DFT results

When the etch step (*Si)3Si(CH3) + HF(g) + H2O(g) → (*Si)2SiF(CH3) + *SiH + H2O(g) (HF breaking the Si-Si back bond, with H2O as the proton's relay) on fully CH3-capped Si(111) (1:1 ratio of CH3 to top-layer Si) (1.15 nm² cell) is calculated with HSE06-D3(BJ)//r2SCAN+rVV10 with a CCSD(T) cluster correction (remark: r2SCAN+rVV10 missed its lab check on barriers), the activation energy Ea with respect to the adsorbed reactant state is 3.57 eV, the transition-state energy relative to the separated reactants is 3.01 eV and the E(TS) − E(adsorbed products) is 2.97 eV.

When the reaction Si-O + H2O → Si-OH + H-O of one molecule with one Si-O bond in amorphous Y2Si2O7 (at one 1.66 Å bond picked as typical, with the attacked Si bonded to 4 O, and the leaving O to 1 Si and 2 Y at angles of 99° and 126° to the bond) is calculated with PBE0-D3(BJ) on r2SCAN+rVV10 geometries (remark: barely checked against measurements; a learned potential made the glass; other bonds change too; probably about 0.2 eV too low, to judge by coupled cluster on molecules; the search is unsure in glasses with a metal; includes the molecule's move from another atom, where it may react more easily; a higher saddle may lie on the way), the activation energy Ea from the lowest-energy pre-reaction state at the bond is 0.56 eV.